PbLi2O2 [I4/mmm, tetragonal], (001) slab by r2SCAN → ionization potential 4.61 eV
V2BiCs3O8 [P-3m1, trigonal], (0001) slab by r2SCAN → ionization potential 5.46 eV
LaKS2 [R-3m, rhombohedral], (10-14) slab by r2SCAN+rVV10 → ionization potential 4.95 eV
CuN2O6 [P41212, tetragonal], (203) slab by r2SCAN+U+rVV10 → ionization potential 7.02 eV
NaSiSe2 [P-1, triclinic], (100) slab by r2SCAN+rVV10 → ionization potential 4.13 eV
triclinic NbS3, (001) slab by r2SCAN+D4 → ionization potential 5.05 eV
In4BaO7 [C2/c, monoclinic], (31-1) slab by r2SCAN → ionization potential 5.79 eV
Ca2CuAlO4 [P4/mmm], (101) surface by r2SCAN → ionization potential 3.92 eV
chalcopyrite-type LiPN2, (110) slab by r2SCAN+rVV10 → ionization potential 6.34 eV
SnMgLiNaSe4 [P21, monoclinic], (101) slab by r2SCAN+rVV10 → ionization potential 5.58 eV
NbK5O5 [C2/c, monoclinic], (010) slab by r2SCAN → ionization potential 2.57 eV
PdNa2Se2 [Immm, orthorhombic], (110) slab by r2SCAN+rVV10 → ionization potential 4.50 eV
WScBaNaO6 [F-43m, cubic], (100) slab by r2SCAN → ionization potential 4.74 eV
Zr7CoBr6 [R-3, rhombohedral], (0001) slab by r2SCAN → ionization potential 4.08 eV
PbI2 [P63/mmc, hexagonal], (0001) slab by r2SCAN+rVV10 → ionization potential 6.62 eV
MgZnO2 [Pmmn], (012) surface by r2SCAN → ionization potential 5.18 eV